Computed values

crystal  symmetry  system  method  remark  result
MgV2O6 (11-1) surface  No. 15  top layer O, then V  DFT-r2SCAN  -  energy of occupied surface states above the valence band maximum 0.64 eV; isotropic surface stress f (tensile positive) -0.3 N/m
AlAs  -  interstitial Ga (Ga_i) diffusion, zinc-blende, q = +1  DFT-r2SCAN  -  three-dimensional diffusion barrier 1.38 eV
Ca5AuZn2 (110) surface  No. 140  top layer 2 Ca, then Ca2Au2 and, on the other side, top layer Zn, then Ca4Zn2  DFT-r2SCAN  -  average surface formation energy 0.73 J/m²; average isotropic surface stress (positive = tensile) 0.3 N/m
AlN  -  interstitial Zn (Zn_i) diffusion, wurtzite, q = +2  CCSD(T) embedded in RPA+  this method missed its lab check  migration energy within the (0 0 1) plane 0.94 eV